Simulation summary

| Crystal | Symmetry | System | Functional | Result |
|---|---|---|---|---|
| Hf3Zr2N5 | I4/mmm | - | MACE-MPA-0 (machine-learned potential) | shear modulus (Hill average) 126.8 GPa; Young's modulus (Hill average) 328.5 GPa; elastic constant C11 427.7 GPa; elastic constant C12 218.4 GPa; elastic constant C13 154.0 GPa; elastic constant C33 498.0 GPa |
| MgBr2 | R-3m, no. 166 | lattice fixed to that of MgCl2 | PBE+D3(BJ) | shear modulus (Hill average) 25.15 GPa; Young's modulus (Hill average) 65.57 GPa; elastic constant C11 100.7 GPa; elastic constant C12 39.59 GPa; elastic constant C13 33.69 GPa |
| SnSi3 | Fmm2, no. 42 | - | GGA-PBEsol | shear modulus (Hill average) 34.83 GPa; Young's modulus (Hill average) 88.79 GPa |
| Sn2TeS | P4/mmm | - | r²SCAN | shear modulus (Hill average) 29.05 GPa; Young's modulus (Hill average) 72.72 GPa; elastic constant C11 87.15 GPa; elastic constant C12 51.11 GPa; elastic constant C13 8.21 GPa; elastic constant C33 129.8 GPa |